First-principles data

Formula  Space group  System  Functional  Remark  Result
AuMgSr2  P4/mmm, no. 123  (110) surface plane, 16.1 Å film  r2SCAN+SOC  doubtful: it includes the strain energy of another functional's geometry  surface energy 0.5 J/m2
Zn2Mg2CsAs3  P-4m2, no. 115  substitutional barium on the cesium site, 1 in 4  HSE06  doubtful: it includes the strain energy of another functional's geometry  substitution energy -0.1 eV
La2NBi  P4/nmm, no. 129  (100) surface plane, 4.8 Å film  BEEF-vdW  doubtful: it includes the strain energy of another functional's geometry  surface energy 0.7 J/m2
BiSc6Se3  P21/m, no. 11  -  rMS-RPBEl  doubtful: it includes the strain energy of another functional's geometry  energy of formation -1.0 eV/atom
ZnIr3  P-6m2, no. 187  -  HSE12s  -  calculated band gap 0.0 eV
CaYPt4Sn2  P-6m2  (11-20) surface, 11.3 Å film  PET-MAD-S 1.6 (machine-learned potential)  -  surface energy 1.2 J/m2
Cu4Co3  R-3m, no. 166  substitutional nickel on the copper site (next to 6 Co and 6 Cu), 6.25% Ni  r2SCAN  -  lattice constant a 2.478 Å; lattice constant c 44.22 Å; mean distance from the doped site to its 12 nearest neighbours 2.500 Å; change in volume per atom -0.544 %
SnAuBa  Imm2, no. 44  neutral vacancy on the gold sublattice, 24-atom cell, from the pure elements  r2SCAN+D3(BJ)  doubtful: it includes the strain energy of another functional's geometry  defect formation energy 1.4 eV
CuPdV3  I4mm, no. 107  -  WC  -  density of states within about 0.4 eV of the Fermi level 0.924 states/eV per atom
AgAuMn  I4mm, no. 107  (110) surface plane, 9.4 Å film  r2SCAN+rVV10  -  net moment 1.5 μB/atom
Ba4AsSe2  Cmcm, no. 63  substitutional aluminum on the arsenic site, 16.7% Al  HSE06  -  density of states within about 0.4 eV of the Fermi level 0.478 states/eV per atom
Ni4ScAs2  P42/mnm, no. 136  (001) surface plane, 9.3 Å film  HSE06  doubtful: it includes the strain energy of another functional's geometry  surface energy 1.7 J/m2